YZrPt (space group No. 129) | r2SCAN | density: 8.552 g/cm³ | mean distance to the nearest neighbour: 2.745 Å | lattice constant a: 4.655 Å | lattice constant c: 6.724 Å | mean distance from the Zr site to its 4 nearest neighbours: 2.707 Å